DFT results

1. Zn5NiPdSr [Imm2]: MGGAC density of states within about 0.2 eV of the Fermi level 0.445 states/eV per atom
2. Hf2LaMg3 [P4/mmm]: revTPSS (remark: doubtful) density of states within about 0.2 eV of the Fermi level 1.032 states/eV per atom